Simulation summary

compound; symmetry; system; theory; remark; result; observed
Cr2In; I4/mmm; (110) surface, 8.5 Å film; r2SCAN meta-GGA; -; "mean distance to the nearest neighbour 2.335 Å; distance between the film's outermost nuclei 7.260 Å; shortest distance between two atoms 2.099 Å"; -
thortveitite (scandium pyrosilicate); C2/m; -; DFT-LDA; -; "computed widest gap near the Fermi level 4.217 eV; computed gap between filled and empty levels 4.217 eV"; -
HfVSe4; P2/m; sheet, 1 layer; PBE+D3(BJ); -; "mean distance to the nearest neighbour 2.557 Å; height between the outermost atoms 3.246 Å; lattice constant a 3.532 Å; lattice constant b 6.139 Å"; -
SnGeSeTe; Pmc21; nanosheet, 2 layers; HSE06@PBE; doubtful; electron affinity 3.4 eV; -
K2TiF6 (dipotassium hexafluorotitanate); P-3m1; (10-10) slab, 4.9 Å film; DFT (PBEsol); -; surface energy 0.2 J/m²; -
HfN; P63/mmc; (10-10) surface, 5.4 Å film; RPBE; -; computed band gap 0.0 eV; bulk HfN (Fm-3m): band gap = 0 eV (a metal, no gap)
Al4Mg; P-1; -; DFT (PBEsol); -; density of states within about 0.4 eV of the Fermi level 0.395 states/eV per atom; -
α-zinc diphosphide; P43212; (001) slab, 18.4 Å film; HSE06@PBE; -; electron affinity 3.3 eV; -
cubic stannous telluride; -; -; rSCAN; doubtful: it includes the strain energy of another functional's geometry; formation energy -0.2 eV per atom; formation enthalpy = -61.3 kJ/mol, or -0.318 eV/atom (298 K)
PaPt3; P63/mmc; (0001) surface, 7.5 Å film; r2SCAN meta-GGA; -; "mean distance to the nearest neighbour 2.844 Å; distance between the film's outermost nuclei 4.933 Å; shortest distance between two atoms 2.835 Å"; -
PbZrS3; Pnma; (010) surface, 3.7 Å film; DFT-LDA; -; "mean distance to the nearest neighbour 2.445 Å; distance between the film's outermost nuclei 2.919 Å; shortest distance between two atoms 2.360 Å"; -
CuAlSe2 (copper aluminum selenide); Amm2; nanosheet, 1 layer; LDA+SOC; -; density of states within about 0.2 eV of the Fermi level 0.204 states/eV per atom; -
SnCa; Cmcm; (010) slab, 17.2 Å film; DFT (PBEsol); -; work function 2.6 eV; -
Zr3Hf2N5; C2/m; (100) slab, 18.5 Å film; DFT (PBEsol); -; surface energy 2.9 J/m²; -
Al4AsP3; P-43m; -; MACE-MPA-0+D3(BJ) (machine-learned potential); -; "longitudinal speed of sound in a polycrystal 7.531 km/s; transverse speed of sound in a polycrystal 3.912 km/s; elastic Debye temperature 474.5 K"; -
Cd3ZnMg6O10; Pm; -; SevenNet-0 (machine-learned potential); -; "shear modulus (Hill average) 61.69 GPa; Young's modulus (Hill average) 162.7 GPa; highest zone-centre vibration of the computed cell 576.2 cm⁻¹; energy of mixing from Mg3Zn2O5 and Mg3Cd2O5 in the R-3m structure 10.22 meV/atom"; -